Calculated properties

[DFT (LDA)] TiSTe [P2/m], 2D slab, 4L: electronic density of states near the Fermi level (within about 0.2 eV) = 0.350 states/eV per atom
[hybrid DFT (HSE06)] HfNbRh6 [P4/mmm], neutral Hf-on-Rh antisite (site 1 of 2), 32-atom cell, from the pure elements (remark: doubtful: it includes the strain energy of another functional's geometry): ΔE_f = 0.33 eV
[hybrid DFT (HSE06)] K2AuSb [Cmcm], cadmium substituting for gold, 1 in every 8 substituted: computed largest eigenvalue gap in the neighborhood of the Fermi level = 1.179 eV, computed energy of the lowest unoccupied state relative to the highest occupied state = 0.000 eV
[DFT (LDA)] 15R-zinc sulfide(11-20), 7.6 Å thick layer: E_vac − E_VBM = 6.19 eV; vs expt.: ZnS (phase not stated): ionisation energy 7.5 eV
[hybrid DFT (HSE06)] Sr2ZnAsBi [Cmc21], selenium substituting for bismuth, 1 in every 6 substituted: computed largest eigenvalue gap in the neighborhood of the Fermi level = 0.677 eV, computed energy of the lowest unoccupied state relative to the highest occupied state = 0.000 eV
[DFT (r2SCAN)] Fe4ZnGa [C2/m]: V/N = 12.2 A^3/atom
[DFT (r2SCAN)] Sc4AsTe3 [I4/mmm]: electronic density of states near the Fermi level (within about 0.2 eV) = 0.507 states/eV per atom
[DFT (LDA)] Ru3CuAl4 [P4/mmm]: electronic density of states near the Fermi level (within about 0.4 eV) = 0.412 states/eV per atom
[DFT (r2SCAN)] BaIn2Sb [P4mm], neutral Sb vacancy, 32-atom cell: electronic density of states near the Fermi level (within about 0.4 eV) = 0.328 states/eV per atom
[TM] Mg2Cd3STe4(11-20) [R3m], 4.5 Å thick layer: E_vac − E_VBM = 5.73 eV
[DFT (r2SCAN)] Cu3Ge [P63/mmc], neutral Cu-on-Ge antisite, 24-atom cell: average nearest-neighbor outward relaxation at the defect site = -0.025 Å, largest displacement magnitude among host-lattice atoms = 0.051 Å
[vdW-DF] Au5Ag2Cu [C2/m], neutral Cu interstitial, 32-atom cell: electronic density of states near the Fermi level (within about 0.4 eV) = 0.279 states/eV per atom
[DFT-PBEsol] Zr3AlC2 MAX phase, lead substituting for zirconium (6-fold site), 1 in every 18 substituted: substitution energy = 7.58 eV
[HSEsol] Sc2InN [Cmcm], neutral nitrogen monovacancy, simulation box of 32 atoms: electronic density of states near the Fermi level (within about 0.4 eV) = 0.474 states/eV per atom
[r²SCAN+D3(BJ)-ATM] pyrite-type rhodium dioxide(110), 10.2 Å thick layer: work function φ = 5.67 eV
[DFT (LDA)] Sn4GeS4Se [Cm], neutral Sn vacancy (site 1 of 4), 30-atom cell, from the pure elements (remark: doubtful: it includes the strain energy of another functional's geometry): ΔE_f = 0.78 eV